{"compound": "KPrO2", "space_group": "R-3m", "system": "(10-14) facet", "method": "r2SCAN", "surface energy per unit area [J/m2]": 0.59}
{"compound": "fersmite (calcium metaniobate)", "method": "HSE06", "calculated minimum direct energy gap [eV]": 5.54, "volumetric mass density [g cm⁻³]": 4.71, "energy relative to competing phases [meV per atom]": -34, "experiment": "density = 4.72 g/cm³"}
{"compound": "NaInTe2", "space_group": "Ibam", "method": "r²SCAN+rVV10", "ΔHf [eV/atom]": -0.73}
{"compound": "La4PS3", "space_group": "I4/mmm", "method": "r²SCAN+rVV10", "G [GPa]": 47, "elastic modulus (E) [GPa]": 119}